{"formula": "product complex (PC) of the gas-phase ligand-transfer reaction Ni(acac)2 + SiH2I2 → Ni(acac)I + SiH2IOC(CH3)(CHC(CH3)(O))", "case": "triplet; acac: acetylacetonate", "xc": "ωB97X-D3(BJ)", "Ni–I distance for the extra bond between the two reactants [Å]": 2.62, "Ni-I Mayer bond order (extra bond between the reactants)": 0.61, "Hirshfeld group charge Q of the atoms originating from the first reactant [e]": 0.21, "net spin population (α − β) on the first reactant moiety": 1.84}